Simulation summary

| crystal | space group | system | method | result | lab value |
|---|---|---|---|---|---|
| Zr3Ti3C2N4 | Cm | - | r²SCAN | E_f -1.7 eV/atom | - |
| CuPt-ordered Ga2PAs | R3m | +3% uniaxial strain along [0001], other dimensions held | HSE06@PBE | calculated direct band gap 1.131 eV | GaP0.5As0.5 (alloy, F-43m): smallest direct gap = 2.04 eV (polycrystal, 1e+17 carriers per cm³, 300 K, electroreflectance) |
| trigonal Sb2SiZn | P3m1 | - | GGA-PBEsol | N(E) within ~0.2 eV of EF 0.298 states/eV per atom; average electron speed at the Fermi level 4.282 10⁵ m/s | - |
| tetragonal FeNi5Pt2 | P4/mmm | (001)-plane biaxial strain: +0.75% | EAM (force field) | elastic strain energy 0.603 meV per atom; direction-averaged in-plane stress σip (positive for tension) 1.113 GPa | - |
| orthorhombic Co4Fe3Pd5 | Pmmm | - | DFT-LDA | calculated bandgap energy 0.0 eV | - |
| rhombohedral BN2Sb | R3m | (0001)-plane biaxial strain: -2.4% | GGA-PBEsol | unit-cell parameter a 2.816 Å; unit cell dimension c 17.59 Å; theoretical density 6.623 g/cm³; mean nearest-neighbor separation 1.716 Å; minimum first-shell distance around B 1.540 Å; first-shell B bond distance (max.) 1.672 Å | - |
| zinc-blende Si0.5Ge0.5 | F-43m | (110)-plane biaxial strain: +3.6% | HSEsol | calculated bandgap energy 0.8 eV | Si0.5Ge0.5 (alloy, amorphous): optical gap = 1.43 eV (film, hydrogenated a-Si,Ge:H, about 50 at.% Ge, magnetron sputtered, Tauc plot) |
| rhombohedral BCNbV | R3m | - | DFT-LDA | E_f -0.6 eV/atom | - |